Calculated properties

Crystal  Symmetry  Method  Result
Na₂Zn₃Cl₈  R-3m, No. 166  r2SCAN with spin–orbit coupling  SOC-corrected r2SCAN band gap 4.68 eV
Cs₂UTeI₅  I4mm, No. 107  r2SCAN+U  Vzz at the Cs nucleus -1.55 ×10²¹ V/m²; EFG asymmetry parameter η at the Cs site 0.08; size of the Cs NMR quadrupolar coupling CQ 0.129 MHz; highest Cs NQR frequency 0.028 MHz; Vzz at the Te nucleus 4.14 ×10²¹ V/m²; EFG asymmetry parameter η at the Te site 0.00
YMn3Ni2  Cmmm  r2SCAN  average QTAIM atomic volume of Y 15.5 Å3; average QTAIM atomic volume of Mn 15.3 Å3; average QTAIM atomic volume of Ni 16.3 Å3
RbLiScBr₅  C2/c, No. 15  r2SCAN+rVV10  hull distance 43 meV per atom; atomization energy per atom 3.65 eV/atom; crystallographic density Dx 3.54 g/cm^3
ReF6  Pnma  r2SCAN+rVV10  Vzz at the Re nucleus -30.9 ×10²¹ V/m²; EFG asymmetry parameter η at the Re site 0.81; size of the Re NMR quadrupolar coupling CQ 1450 MHz; highest Re NQR frequency 396 MHz
C₄H₁₂AgNSe₅  Cc, No. 9  r2SCAN+rVV10 shifted to the HSE06 gap  refractive index at 589 nm for light polarized almost perpendicular to the bc plane 2.23; refractive index at 589 nm for light polarized along b 2.25; principal refractive index at 589 nm (axis inclined 6° to c) 2.91
Rb₂BaThO₄  P2/m, No. 10  r2SCAN  n(Rb 4p) per atom summed over filled states 5.9; band center ε_4p − E_VBM of occupied Rb states -10.57 eV; n(Ba 5p) per atom summed over filled states 5.9; band center ε_5p − E_VBM of occupied Ba states -10.67 eV; n(Th 6d) per atom summed over filled states 1.5; band center ε_6d − E_VBM of occupied Th states -1.96 eV
CaZn₂Ti₈O₁₉  P1, No. 1  r2SCAN  volume per atom 10.9 Å^3/atom
CsLaFeS₃  P2₁/m, No. 11  r2SCAN+rVV10  density-of-states mass of conduction electrons 14 m0; NC (300 K) 1.3e+21 per cm³; CB1–CB2 separation within the CBM spin channel 0.31 eV; valence-band hole effective mass 9.4 m0; density-of-states mass md* for holes 8.2 m0; VB effective density of states at 300 K 5.9e+20 per cm³
BaMg₄Ga  Pmma, No. 51  r2SCAN  unscreened Drude plasma energy 2.94 eV; lowest of the three principal unscreened plasma energies 2.19 eV; lowest-energy plasmon 9.92 eV; plasmonic FOM (−Re ε/Im ε) at 633 nm 0.30; αs (opaque sample) 35 %; daylight transmittance of a 10 nm film 17 %
Rb2SmTbO4  P2/m  r2SCAN shifted to the HSE06 gap  long-wavelength refractive index 1.84; high-frequency dielectric constant 3.39; RI at 589 nm 1.87; birefringence in the long-wavelength limit 0.072; birefringence at 589 nm 0.078; Abbe number Vd 39
SrPdUO₆  P-31c, No. 163  r2SCAN  shortest Pd–O distance 2.01 Å; shortest U–O distance 2.09 Å; shortest Sr–O distance 2.52 Å